Simulation summary

When the reaction Si-O + HCl → Si-Cl + H-O of one molecule with one Si-O bond in glassy Hf$_2$Si$_2$O$_5$N$_2$ (at one 1.58 Å bond picked for a low transition state, with the attacked Si bonded to 4 O, and the leaving O to 1 Si and 1 Hf at an angle of 139° to the bond) is calculated with r2SCAN+rVV10 (remark: this method missed its lab check on reaction energies; a learned potential made the glass; other bonds change too; the search is unsure in glasses with a metal; the molecule splits at another bond first; the attacked bond doesn't fully break), the reaction energy (from the free gas and the empty glass, negative if favourable) is 0.48 eV.

We ran DFT-PBEsol on F diffusion in bulk fcc Rh (remark: the same calculation in r2SCAN missed its lab check) and found that its migration barrier of the pair of substitutional F and a vacancy on Rh sites is 2.00 eV and its migration barrier of the interstitial F is 0.84 eV.

We ran DD-r2SCAN on Ta on Hf's site in HfZrO4 (Pc) (net spin 0 μB at charge -3 and 1 μB at charge -4) (remark: from an extrapolated curve; such barriers missed their lab check, and real ones can be far lower) and found that its classical capture barrier from the configuration-coordinate curves (electron capture at charge -3) is 0.06 eV and its Marcus capture barrier (electron capture at charge -3) is 0.07 eV.

When a Cl atom (bonded to C, and to Cu of the surface) of intact adsorbed CH3Cl on uncovered (111) face of copper (coverage 1.14 per nm²) is calculated with r2SCAN ΔSCF on r2SCAN+rVV10 geometries, the core-level Cl 2p3/2 binding energy (from the Fermi level, calibrated to one measured line) is 200.14 eV.

We ran HSE06-D3(BJ)//r2SCAN+rVV10 on the reaction Si4H10(g) → Si2H5* + Si2H5* (dissociative adsorption; the two halves go to facing atoms of two dimer rows) at whichever two nearby dimer atoms give the lowest path (bare Ge and bare Ge) on adsorbate-free Ge(001)-(2×1) (2.56 nm² cell) (remark: not checked against measurements) and found that its adsorption energy before reaction (negative if bound) is -1.26 eV, its reaction energy (from the separated reactants to the product) is -2.05 eV and its reaction energy (from the separated reactants to the product, at the best site found) is -2.32 eV.

When SiHBr$_3$* → SiBr$_3$* + H* on the Si/Ti-terminated C54-TiSi$_2$(131) surface (lattice parameters a < b < c) is calculated with rev-vdW-DF2 (remark: it probably has a faster way to split), the Si-H distance in the transition state (breaking bond) is 1.59 Å, the magnitude of the transition state's imaginary frequency (rigid slab) is 187 cm-1, the net Bader charge on the adsorbate in the transition state is -0.34 e and the zero-point correction to the forward barrier is -0.07 eV.

When the dissociation of adsorbed (CH₃)₂NNH₂ into adsorbed CH₃N(CH₂)NH₂ and H on C₆H₆-precovered Mo(110) (1.7 C₆H₆ per nm²) (1.75 nm² cell) is calculated with RPBE//rev-vdW-DF2 (remark: any barrier to entering the layer is left out), the energy of the transition state relative to the gas-phase reactant is 0.53 eV.

When an In atom (bonded to 6 O; 2.94 Å from the defect) at an O vacancy (charge +2; the missing O was bonded to 2 In and 1 Ga; nearest metals Ga at 2.3 Å, In at 2.5 Å, In at 2.5 Å, Ga at 2.6 Å and In at 2.9 Å) in a-In-Ga-O (cation ratio In:Ga = 3:1) is calculated with LAK on r2SCAN geometries (remark: such values missed their lab check, which had only other elements; a learned potential made the glass), the quadrupole coupling C_Q of ¹¹⁵In is 232 MHz.